Computed values

crystal; symmetry; system; functional; remark; result
Hf2FePdSb2 (hafnium iron palladium antimonide); I-42d; -; GGA-PBEsol; -; "VRH shear modulus G 70.89 GPa; Hill Young's modulus EH 183.2 GPa; single-crystal elastic constant C11 237.6 GPa; single-crystal elastic constant C12 103.7 GPa; single-crystal elastic constant C13 97.36 GPa; single-crystal elastic constant C33 249.2 GPa"
intermetallic MgYRh(001) surface; Pnma; 12.7 Å film; r2SCAN meta-GGA; -; density of states N(E) averaged over approximately EF ± 0.2 eV 0.512 states/eV per atom
SrRh2As2; I4/mmm; (101) surface, 15.2 Å film; HISS; -; density of states N(E) averaged over approximately EF ± 0.2 eV 0.230 states/eV per atom
intermetallic TiAu4; C2/m; substitutional palladium on the titanium site, 1 in 6; HSE06 hybrid DFT; -; energy of substitution 0.96 eV
BaInAgSSe2; Cmcm; -; GGA-PBEsol; -; bulk modulus B0 50 GPa
Hf4TiMoSi4 (hafnium titanium molybdenum silicide); P4/m; -; PET-OMat-S (machine-learned potential); -; "single-crystal elastic constant C44 128.5 GPa; maximum phonon frequency at Γ (simulation cell) 447.0 1/cm; mixing enthalpy with respect to P4/m Hf5MoSi4 and P4/m Ti5MoSi4 -17.69 meV/atom; Poisson's ratio (Voigt–Reuss–Hill average) 0.225; polycrystalline longitudinal sound velocity 5.633 km/s; polycrystalline transverse sound velocity 3.354 km/s"
Zr2N2Te; P-3m1; neutral antisite tellurium on the zirconium sublattice, 30-atom cell; HSE06 hybrid DFT; -; density of states N(E) averaged over approximately EF ± 0.4 eV 0.063 states/eV per atom
MgCdHg2Te4; R3m; -; PET-OMat-S+D3(BJ) (machine-learned potential); -; "single-crystal elastic constant C44 10.33 GPa; Poisson's ratio (Voigt–Reuss–Hill average) 0.361; polycrystalline longitudinal sound velocity 2.945 km/s; polycrystalline transverse sound velocity 1.375 km/s; Debye temperature (elastic) 141.5 K"
LuBiO4; P21/c; (001) surface, 7.6 Å film; TASK; -; E_vac − E_VBM 6.33 eV
BaV2O6; C222; S substituting for O (site 1 of 5), 1 in 18; GGA-PBEsol; -; energy of substitution 3.55 eV
Ba2CaYTe4 (barium calcium yttrium telluride); P2/m; substitutional titanium on the yttrium site, 1 in 4; r2SCAN meta-GGA; -; "a-axis lattice constant 8.069 Å; b-axis length 4.644 Å; unit-cell edge length c 8.193 Å; average distance from the dopant site to its 6 nearest neighbors 3.115 Å; relative variation of the volume per atom -0.433 %"
intermetallic Mg3Y3Pt2Al; P31m; substitutional hafnium on the yttrium site, 1 in 9; r2SCAN meta-GGA; -; density of states N(E) averaged over approximately EF ± 0.4 eV 0.623 states/eV per atom
intermetallic VRh2Ga; P4/mmm; neutral gallium vacancy, 32-atom cell, from the pure elements; r2SCAN meta-GGA; -; E_form 1.94 eV
YAlCO; R-3m; neutral aluminum vacancy, 32-atom cell, from the pure elements; r2SCAN+D3(BJ)-ATM; -; E_form 6.15 eV
TiTaO4 (titanium tantalum oxide); P2/c; -; GGA-PBEsol; -; heat of formation -2.92 eV per atom
InGaAlP3 (indium gallium aluminum phosphide); P2_1; neutral antisite phosphorus on the gallium sublattice, 24-atom cell, from the pure elements; r2SCAN meta-GGA; -; E_form 2.92 eV
ScZr2Bi; Cmcm; (001) surface, 8.5 Å film; r2SCAN meta-GGA; -; surface formation energy 1.42 J/m²
BaMnF4; Cmc21; (010) surface, 7.5 Å film; HSE06 hybrid DFT; not the ground state; computed energy gap 4.51 eV
intermetallic LaPdIn(10-10) surface; P-62m; 6.6 Å film; r2SCAN+SOC; -; work function φ 2.58 eV
MgSn2O3 (magnesium tin oxide); Pmmn; isolated sheet, 2 layers; r2SCAN+D3(BJ); -; conduction band minimum below the vacuum level 2.87 eV
Ca3Au2Ga7; C2/m; neutral Ga-on-Au antisite, 36-atom cell, from the pure elements; HSE06 hybrid DFT; doubtful: it includes the strain energy of another functional's geometry; E_form 0.61 eV
Sc4C2F; R-3m; -; GGA-PBEsol; -; density of states N(E) averaged over approximately EF ± 0.4 eV 0.589 states/eV per atom
Y2Ir3PtSi4 (yttrium iridium platinum silicide); P-4m2; neutral iridium vacancy (4-fold site), 30-atom cell; r2SCAN+D3(BJ); -; density of states N(E) averaged over approximately EF ± 0.4 eV 0.420 states/eV per atom
CdCN2(11-20) surface; R-3m; 5.3 Å film; GAM; doubtful: it includes the strain energy of another functional's geometry; surface formation energy 0.46 J/m²